First-principles data

A C atom (bonded to H and 2 C, and to Mo of the surface; C-C 1.43 to 1.45 Å, C-surface Mo 2.20 Å; one of 2 alike) of intact adsorbed pyridine on clean (110) surface of molybdenum (coverage = 0.89/nm2) was studied in PBEsol ΔSCF on r²SCAN+rVV10 geometries (remark: not checked against measurements), where its core-level C 1s binding-energy shift (relative to C bonded to H and 2 C in gaseous pyridine, the lower in binding energy of 2 such, after adding the adsorbate-free surface's work function) equals -1.98 eV.